Compound & Symmetry & Case & Method & Work function [eV] \\
\hline
intermetallic Hf$_{2}$Ni$_{2}$Sn & P4$_{2}$/mnm, No. 136 & (100) surface, 14.0 Å film & r²SCAN+rVV10 & 3.9 \\
intermetallic TiIrAu & C2/m, No. 12 & (100) surface, 8.7 Å film & GAM & 4.6 \\